Calculated properties

We ran PET-OMat-S (machine-learned potential) on Cd8Se5Te3 (P3m1) (biaxially strained by -3% in the (0001) plane) and found that its energy relative to the unstrained structure is 13.18 meV atom⁻¹ and its mean in-plane stress σ∥ (positive = tensile) is -2.246 GPa. When TiSn3S4Se4 (Cm) (+3% uniaxial deformation along [100]) is calculated with DFT-PBEsol, the cell volume per atom is 24 Å³ per atom.